Q: What does rev-vdW-DF2 give for the elementary step CHCHCCH* + * → CHCHC* + CH* on Rh(111)?
A: The stretched C–C distance of the dissociating bond in the transition state is 1.87 angstrom, the imaginary frequency of the transition state (magnitude, rigid slab) is 602 1/cm, the transition-state net Bader charge of the adsorbate is -0.64 e and the zero-point energy correction to the forward activation energy is -0.07 eV.

Q: What does rev-vdW-DF2 give for the elementary step CCHCH2CCCHCHC* + * → CCHCH2CC* + CHCHC* on Ru(0001)?
A: The stretched C–C distance of the dissociating bond in the transition state is 1.94 angstrom, the imaginary frequency of the transition state (magnitude, rigid slab) is 437 1/cm, the transition-state net Bader charge of the adsorbate is -1.64 e and the zero-point energy correction to the forward activation energy is -0.09 eV.